DFT results

LAK on r2SCAN geometries gives an O atom (bonded to 2 In, 1 Ga and 1 Zn; 3.04 Å from the defect) at interstitial H (charge -1; as a hydroxyl; nearest metals Zn at 2.4 Å, Ga at 2.4 Å, Ga at 2.5 Å, In at 2.7 Å and Zn at 2.7 Å) in a-InGaZnO4 cooled at a rate of 270 × 10¹² K/s (remark: such values missed their lab check; a learned potential made the glass; the structure isn't a minimum in HSE06; it may ionize in a larger cell; metals trap two of the electrons, and in HSE06 such forms are almost never as stable as charge +1) a ¹⁷O quadrupole coupling C_Q (eQV_zz/h) of 2.14 MHz.